Calculated properties

Within B3LYP-D4/C-PCM, the second transition state in the aqueous cleavage of the Si-O bond of SiF2-O in the ring SiF2O(SiH2O)4 (a cluster model of SiO2) by H3PO4 (3 further explicit waters, etchant at 1 mol/L, associative path; at this point: H transfer) is found to have an internuclear distance of the scissile Si–O bond to the leaving group of 1.826 Å and an imaginary frequency (absolute value) of 600 1/cm. a Ga dangling bond back-bonded to three N atoms near the interface of SiO$_{2}$ on the polar faces of GaN (0.7 Å into the GaN from interface 1, the Ga face, (0001), of GaN against SiO2, total charge 0, reaction: Ga• + H2 → Ga-H + H) was studied in HISS (remark: one path at one site in one model; the released atom ends up bonded, not free; an end point may not be fully relaxed; not checked against measurements), where its energy of the initial state with respect to the neutral dangling bond plus free H$_{2}$ equals 0.03 eV, its E$_{TS}$ − E(DB⁰) − E(H$_{2}$, gas) equals 0.94 eV, its final-state energy relative to the isolated neutral dangling bond and gas-phase H$_{2}$ equals 0.48 eV and its reaction energy at infinite separation of reactants and products equals 1.10 eV.